[transition-state theory on ωB97M-V//r2SCAN+rVV10] a-SiO2 with an OH site density of 4.1 sites/nm², reaction O-H* + SiMe2(NMe2)2 → O-SiMe2(NMe2)* + HNMe2 (SiMe2(NMe2)2 = bis(dimethylamino)dimethylsilane), 1.45 nm² supercell, gas pressure 10 Pa (remark: r2SCAN+rVV10 missed its lab check on sticking probabilities; one patch of a glass that a learned potential made; the slab has a lower form): common logarithm of the net per-site reaction rate in s⁻¹ at 150 °C, competition from other reactions ignored = 3.4, common logarithm of the net per-site reaction rate in s⁻¹ at 250 °C, competition from other reactions ignored = 1.9, common logarithm of the net per-site reaction rate in s⁻¹ at 350 °C, competition from other reactions ignored = 0.8, common logarithm of the net per-site reaction rate in s⁻¹ at 450 °C, competition from other reactions ignored = 0.1